Q: What does DFT (PBE) give for hexagonal Ag1 F3 Li2 (P63/mcm, No. 193)?
A: The modulus of rigidity (Hill average) is 12.00 GPa, the Young's modulus E in the Hill approximation is 33.63 GPa, the ΔE relative to P-3m1 is 48.65 meV/atom and the polycrystalline Poisson's ratio ν (Hill average) is 0.402.

Q: What does rigid-ion Morse (force field) give for tetragonal O4 Si1 Ti1 (I-4, No. 82)?
A: The modulus of rigidity (Hill average) is 34.40 GPa, the Young's modulus E in the Hill approximation is 93.35 GPa, the C11 is 167.5 GPa, the C12 is 61.94 GPa, the C13 is 96.61 GPa and the C33 is 132.8 GPa.

Q: What does MACE-MPA-0 (machine-learned potential) give for ScAlAs2 (Pnma)?
A: The modulus of rigidity (Hill average) is 29.01 GPa, the Young's modulus E in the Hill approximation is 74.80 GPa and the ΔE relative to P4/mmm is 4.21 meV/atom.

Q: What does EAM (force field) give for Fe3CoPd3Ni5 (Pmm2)?
A: The modulus of rigidity (Hill average) is 52.10 GPa, the Young's modulus E in the Hill approximation is 140.2 GPa, the polycrystalline Poisson's ratio ν (Hill average) is 0.346, the polycrystalline P-wave velocity is 4.826 km/s, the aggregate shear-wave velocity VS is 2.344 km/s and the Debye temperature ΘD from the average sound velocity is 340.2 K.